DFT results

DFT-r2SCAN run on amorphous indium-zinc oxide (1:2 In:Zn), O atom (neighbours Zn at 1.97 Å (which has 4 O), Zn at 2.03 Å (4 O), In at 2.11 Å (5 O), In at 2.31 Å (6 O); 2.23 Å from the defect) at an O vacancy (charge +2; the missing O was bonded to 2 In and 2 Zn; nearest metals Zn at 1.7 Å, In at 2.2 Å, In at 2.3 Å, Zn at 2.9 Å and Zn at 3.2 Å) (remark: such values missed their lab check; a learned potential made the glass) finished: ¹⁷O C_Q = 1.95 MHz, η_Q = 0.83
DFT-PBEsol run on Ge (Fd-3m), ordered alloy with sulfur at a site fraction x = 1/16 on the germanium sublattice, cell formula Ge15S, SG R3m, charge 0, tensile axis [111], other σ_ij = 0 finished: true tensile stress at 1% strain = 0.99 GPa, true tensile stress at 2.5% strain = 2.26 GPa, true tensile stress at 5% strain = 4.29 GPa, true tensile stress at 7.5% strain = 6.11 GPa, true tensile stress at 10% strain = 7.68 GPa, true tensile stress at 12.5% strain = 8.82 GPa